{"compound": "CaPd₅", "space_group": "P6/mmm", "system": "+0.75% shear deformation between [11-20] and [0001]", "method": "PBEsol", "average nearest-neighbor distance [Å]": 2.706, "min. Pd–1NN distance [Å]": 2.628, "maximum distance from Pd to its first-shell neighbors [Å]": 2.673}
{"compound": "Ti₂CN", "space_group": "Pmm2", "system": "+1.6% [010] uniaxial strain, lateral dimensions fixed", "method": "r²SCAN", "average nearest-neighbor distance [Å]": 2.179, "min. C–1NN distance [Å]": 2.175, "maximum distance from C to its first-shell neighbors [Å]": 2.198}
{"compound": "Mg₂Cd₃SeTe₄", "space_group": "Cm", "system": "constrained to the Mg₂Zn₃SeTe₄ lattice", "method": "PBE", "average nearest-neighbor distance [Å]": 2.661, "mean distance d_avg of the 4 nearest atoms from the Cd site [Å]": 2.717}
{"compound": "BiTeCl", "space_group": "P63mc", "system": "+1.5% uniaxial strain along [0001], other dimensions held", "method": "r2SCAN+D3(BJ)", "average nearest-neighbor distance [Å]": 2.989, "min. Bi–1NN distance [Å]": 2.976, "maximum distance from Bi to its first-shell neighbors [Å]": 3.016}
{"compound": "Mn₂PtNi₅", "space_group": "Cmmm", "system": "+2% [100] uniaxial strain, lateral dimensions fixed", "method": "PBEsol", "average nearest-neighbor distance [Å]": 2.506, "min. Ni–1NN distance [Å]": 2.484, "maximum distance from Ni to its first-shell neighbors [Å]": 2.642}
{"compound": "La₂NiAl₈", "space_group": "P4/mmm", "system": "+3.38% shear deformation between [001] and [110]", "method": "PBE", "average nearest-neighbor distance [Å]": 2.808, "min. Al–1NN distance [Å]": 2.515, "maximum distance from Al to its first-shell neighbors [Å]": 3.254}
{"compound": "W2MoO9", "space_group": "Cmmm", "system": "+2.25% shear strain between [100] and [010]", "method": "PBE", "average nearest-neighbor distance [Å]": 1.905, "min. W–1NN distance [Å]": 1.897, "maximum distance from W to its first-shell neighbors [Å]": 1.940}
{"compound": "Zn₄P₂S", "space_group": "P4/mmm", "system": "constrained to the Zn₄As₂S lattice", "method": "PBE", "average nearest-neighbor distance [Å]": 2.574, "mean distance d_avg of the 6 nearest atoms from the P site [Å]": 2.590}
{"compound": "Li₈SrCaB₄O₁₂", "space_group": "P2/m", "system": "+3% shear deformation between [001] and [010]", "method": "PBE", "average nearest-neighbor distance [Å]": 1.652, "min. O–1NN distance [Å]": 1.388, "maximum distance from O to its first-shell neighbors [Å]": 1.406}
{"compound": "Ge2Si3", "space_group": "R3m", "system": "+2.4% shear strain between [11-20] and [0001]", "method": "PBE", "average nearest-neighbor distance [Å]": 2.397, "min. Ge–1NN distance [Å]": 2.407, "maximum distance from Ge to its first-shell neighbors [Å]": 2.429}
{"compound": "ZnSc₂O₄ spinel", "system": "under biaxial strain of +2% in the (001) plane, other dimensions fixed", "method": "PBEsol", "average nearest-neighbor distance [Å]": 2.070, "min. Sc–1NN distance [Å]": 2.111, "maximum distance from Sc to its first-shell neighbors [Å]": 2.127}
{"compound": "La₃Co₂", "space_group": "R-3", "system": "constrained to the La₃Ir₂ lattice", "method": "r²SCAN", "average nearest-neighbor distance [Å]": 2.536, "mean distance d_avg of the 9 nearest atoms from the Co site [Å]": 3.054}
{"compound": "Sr2ZrHfO6", "space_group": "I4/m", "system": "+3% biaxial strain in the (110) plane, other dimensions held", "method": "PBEsol", "average nearest-neighbor distance [Å]": 2.214, "min. O–1NN distance [Å]": 2.073, "maximum distance from O to its first-shell neighbors [Å]": 2.145}
{"compound": "SnO", "space_group": "Pmn2₁", "system": "+2.25% shear deformation between [001] and [100]", "method": "PBE+D3(BJ)", "average nearest-neighbor distance [Å]": 2.154, "min. O–1NN distance [Å]": 2.154, "maximum distance from O to its first-shell neighbors [Å]": 2.171}
{"compound": "Nb2BAs", "space_group": "P63/mmc", "system": "on the lattice of Nb2CAs", "method": "r²SCAN", "average nearest-neighbor distance [Å]": 2.359, "mean distance d_avg of the 6 nearest atoms from the B site [Å]": 2.272}
{"compound": "vacancy-ordered double perovskite K₂PtBr₆", "space_group": "Fm-3m", "system": "constrained to the K₂PtCl₆ lattice", "method": "PBE", "average nearest-neighbor distance [Å]": 2.711, "mean first-shell distance at the Br site [Å]": 2.475}
{"compound": "YLuO3", "space_group": "R-3c", "system": "on the lattice of LaLuO3", "method": "PBE", "average nearest-neighbor distance [Å]": 2.208, "mean distance d_avg of the 3 nearest atoms from the Y site [Å]": 2.200}
{"compound": "Na₂BiNbO₆", "space_group": "R3", "system": "constrained to the Na₂TaNbO₆ lattice", "method": "PBEsol", "average nearest-neighbor distance [Å]": 2.026, "mean distance d_avg of the 6 nearest atoms from the Bi site [Å]": 2.074}
{"compound": "RuB₄", "space_group": "Pnnm", "system": "+2.4% [100] uniaxial strain, lateral dimensions fixed", "method": "PBE", "average nearest-neighbor distance [Å]": 1.811, "min. B–1NN distance [Å]": 1.733, "maximum distance from B to its first-shell neighbors [Å]": 2.244}
{"compound": "TaNbAs₂", "space_group": "Imm2", "system": "under biaxial strain of +1% in the (001) plane, other dimensions fixed", "method": "r²SCAN", "average nearest-neighbor distance [Å]": 2.632, "min. Nb–1NN distance [Å]": 2.634, "maximum distance from Nb to its first-shell neighbors [Å]": 2.646}
{"compound": "WC-type NbN", "space_group": "P-6m2", "system": "+2.25% shear deformation between [0001] and [1-100]", "method": "PBEsol", "average nearest-neighbor distance [Å]": 2.188, "min. Nb–1NN distance [Å]": 2.188, "maximum distance from Nb to its first-shell neighbors [Å]": 2.237}
{"compound": "AuCuO", "space_group": "Cmme", "system": "constrained to the InCuO lattice", "method": "LDA", "average nearest-neighbor distance [Å]": 1.987, "mean distance d_avg of the 2 nearest atoms from the Au site [Å]": 2.289}
{"compound": "HgS", "space_group": "P3₂21", "system": "constrained to the HgSe lattice", "method": "PBE", "average nearest-neighbor distance [Å]": 2.369, "mean distance d_avg of the 2 nearest atoms from the S site [Å]": 2.369}
{"compound": "HgZnSTe", "space_group": "Pmm2", "system": "under biaxial strain of +1.6% in the (001) plane, other dimensions fixed", "method": "PBE", "average nearest-neighbor distance [Å]": 2.569, "min. Te–1NN distance [Å]": 2.681, "maximum distance from Te to its first-shell neighbors [Å]": 2.847}